First-principles data

[r2SCAN] Zr2TiPt2Ni (P21/m, no. 11) (remark: doubtful: the cell and its end members may not have kept one structure): ΔH_mix relative to Ti3Pt2Ni (P21/m) and Zr3Pt2Ni (P21/m) = 17.58 meV/atom